DFT results

DFT-r2SCAN gives T′-La2PdO4 a formation energy of -2.82 eV/atom.

DFT-r2SCAN predicts that KTi3TaO9 (Pmn2_1) has a formation energy of -3.18 eV/atom.

DFT-r2SCAN gives MoH2 (molybdenum dihydride) (Fm-3m) a formation energy of 0.07 eV/atom.

DFT-r2SCAN gives K3Y2V3O12 (Ia-3d) a formation energy of -2.94 eV/atom.